Simulation summary

Cd4SiS6 (space group Cc); DFT (PBEsol); directional harmonic mean hole mass ⟨1/m<sub>h</sub>*⟩⁻¹ 1.128 m0
zinc-blende Si<sub>0.5</sub>Ge<sub>0.5</sub> (space group #216), (001)-plane biaxial strain: -0.8%; optB88-vdW; volume 21.9 Å^3/atom